Simulation summary

| Compound | System | Method | Remark | Result |
|---|---|---|---|---|
| hcp Ru Σ7 (21-30)[0001] symmetrical tilt grain boundary with Mn impurity | segregation site: most open Ru, boundary area per solute atom = 0.61 nm² | r2SCAN | this method missed its lab check | segregation energy from a substitutional site in bulk Ru (negative if bound) -0.72 eV |
| Cu at the Ru(0001)/TiN(001) coincidence interface | one impurity atom per 1.01 nm², near-coincidence match of 16:11 surface cells, in-plane rotation 4.3°, misfit accommodated by straining TiN 3.1% and -0.2% | RPBE | not checked against measurements; an idealized interface, with no sites tried inside the TiN | segregation energy from a substitutional site in bulk Ru (negative if bound) (most stable site) -1.21 eV |